r2SCAN predicts that Ti5As6 (C2/m) has a mass density of 5.67 g/cm³, a cohesive energy of 4.61 eV per atom and a density of states at the Fermi level of 0.504 per eV per atom.

r2SCAN gives Pt2Ta (Immm) a mass density of 20.01 g/cm³, a formation energy ΔEcp relative to the most competing phases of 17 meV atom⁻¹, a cohesive energy of 7.24 eV per atom and a density of states at the Fermi level of 0.50 per eV per atom.

r2SCAN gives Cr6ScGe6 (Amm2) a mass density of 6.66 g/cm³, a formation energy ΔEcp relative to the most competing phases of -21 meV atom⁻¹, a cohesive energy of 3.88 eV per atom and a density of states at the Fermi level of 0.28 per eV per atom.

r²SCAN+D4 gives N3SO2F (Cc) a mass density of 2.12 g/cm³ and a formation energy ΔEcp relative to the most competing phases of 348 meV atom⁻¹.

r2SCAN predicts that Pb2GeSiO6 (P21/m) has a mass density of 6.44 g/cm³, a formation energy ΔEcp relative to the most competing phases of 38 meV atom⁻¹ and a cohesive energy of 5.09 eV per atom.

r²SCAN+U predicts that Fe2O3 (P3m1) has a mass density of 4.77 g/cm³ and a formation energy ΔEcp relative to the most competing phases of 83 meV atom⁻¹. In the lab, Fe2O3 (hematite, R-3c) shows a density of 5.2 g/cm³ (298 K).

r²SCAN+D4 gives HgBiO2I (C2/c) a mass density of 8.18 g/cm³ and a formation energy ΔEcp relative to the most competing phases of 31 meV atom⁻¹.

r²SCAN+U gives NiLa2KO5 (P21/c) a mass density of 5.62 g/cm³ and a formation energy ΔEcp relative to the most competing phases of 45 meV atom⁻¹.

PBE gives AuKSe (Cmcm) a mass density of 5.37 g/cm³, a formation energy ΔEcp relative to the most competing phases of -40 meV atom⁻¹ and a cohesive energy of 2.93 eV per atom.

r2SCAN predicts that NbThN2 (Pnma) has a mass density of 10.53 g/cm³, a formation energy ΔEcp relative to the most competing phases of -36 meV atom⁻¹, a cohesive energy of 7.08 eV per atom and a density of states at the Fermi level of 0.09 per eV per atom.

r2SCAN gives VMg2O3 (C2/m) a mass density of 4.28 g/cm³ and a cohesive energy of 5.48 eV per atom.

r²SCAN+U predicts that NbCoBa2O6 (C2/m) has a mass density of 6.31 g/cm³ and a formation energy ΔEcp relative to the most competing phases of 36 meV atom⁻¹.

r²SCAN+rVV10 predicts that HgIBr (P212121) has a mass density of 6.36 g/cm³, a formation energy ΔEcp relative to the most competing phases of 9 meV atom⁻¹ and a cohesive energy of 1.65 eV per atom.

r2SCAN gives BaCdH4 (Cc) a mass density of 4.65 g/cm³ and a cohesive energy of 2.38 eV per atom.

PBE predicts that B6Sb (Pm-3m) has a mass density of 4.18 g/cm³, a formation energy ΔEcp relative to the most competing phases of 413 meV atom⁻¹, a cohesive energy of 5.33 eV per atom and a density of states at the Fermi level of 0.29 per eV per atom.

r2SCAN gives AlCeGe (I41md) a mass density of 5.86 g/cm³, a formation energy ΔEcp relative to the most competing phases of -69 meV atom⁻¹, a cohesive energy of 4.55 eV per atom and a density of states at the Fermi level of 0.16 per eV per atom.

PBE gives Rh2PrB2 (Fddd) a mass density of 8.13 g/cm³, a formation energy ΔEcp relative to the most competing phases of -2 meV atom⁻¹ and a density of states at the Fermi level of 0.43 per eV per atom.

r2SCAN gives AlGaCs2H4 (Amm2) a mass density of 3.30 g/cm³, a formation energy ΔEcp relative to the most competing phases of 14 meV atom⁻¹ and a cohesive energy of 2.44 eV per atom.

r²SCAN+U+rVV10 predicts that BaVCl3 (P21/m) has a mass density of 3.89 g/cm³ and a formation energy ΔEcp relative to the most competing phases of 318 meV atom⁻¹.

PBE gives Tl2Nd (Imma) a mass density of 10.40 g/cm³, a formation energy ΔEcp relative to the most competing phases of 100 meV atom⁻¹ and a density of states at the Fermi level of 0.82 per eV per atom.

r2SCAN predicts that Na2FeC2O6 (R-3) has a mass density of 3.18 g/cm³, a formation energy ΔEcp relative to the most competing phases of 36 meV atom⁻¹ and a cohesive energy of 5.23 eV per atom.

r²SCAN+rVV10 predicts that Bi2MgCaRb2 (Pccm) has a mass density of 4.69 g/cm³ and a cohesive energy of 2.54 eV per atom.

r2SCAN gives FeSr3N3 (P63/m) a mass density of 4.52 g/cm³, a formation energy ΔEcp relative to the most competing phases of -39 meV atom⁻¹, a cohesive energy of 4.29 eV per atom and a density of states at the Fermi level of 0.03 per eV per atom.

r2SCAN predicts that ReMgPb2O6 (Fm-3m) has a mass density of 9.54 g/cm³, a formation energy ΔEcp relative to the most competing phases of 18 meV atom⁻¹, a cohesive energy of 5.00 eV per atom and a density of states at the Fermi level of 0.32 per eV per atom.

r2SCAN predicts that ZnY2Ge (Pmc21) has a mass density of 5.64 g/cm³, a cohesive energy of 4.14 eV per atom and a density of states at the Fermi level of 0.491 per eV per atom.

r²SCAN+U predicts that Lu2CoHfO6 (P21/c) has a mass density of 9.53 g/cm³ and a formation energy ΔEcp relative to the most competing phases of 62 meV atom⁻¹.

r²SCAN+U gives RbNaCr2O4 (R-3m) a mass density of 4.96 g/cm³ and a formation energy ΔEcp relative to the most competing phases of 22 meV atom⁻¹.

PBE gives C14 Os2Ce a mass density of 15.60 g/cm³, a formation energy ΔEcp relative to the most competing phases of -104 meV atom⁻¹, a cohesive energy of 7.29 eV per atom and a density of states at the Fermi level of 1.21 per eV per atom.

r2SCAN predicts that ReTiSr2O6 (P4/nbm) has a mass density of 6.88 g/cm³, a formation energy ΔEcp relative to the most competing phases of 22 meV atom⁻¹ and a cohesive energy of 6.18 eV per atom.

r2SCAN predicts that LiCaNiH6 (F-43m) (no spin) has a mass density of 2.42 g/cm³, a cohesive energy of 2.86 eV per atom and a density of states at the Fermi level of 0.161 per eV per atom.

r²SCAN+U predicts that V3F10 (C2/m) has a mass density of 3.18 g/cm³ and a formation energy ΔEcp relative to the most competing phases of 2 meV atom⁻¹.

r2SCAN gives ReTe2 (Pa-3) a mass density of 10.40 g/cm³, a cohesive energy of 3.85 eV per atom and a density of states at the Fermi level of 0.27 per eV per atom. Measurements on ReTe2 (orthorhombic, Pbca) find a density of 9.712 g/cm³ (calculated from lattice constants).